Calculated properties

Mg2Ga2SeS4 in P-3m1, N on Se's site by DFT-HSE06 (remark: further charges may be stable) -> transition level above valence band (0/-1) 0.16 eV, transition level below conduction band (0/-1) 1.18 eV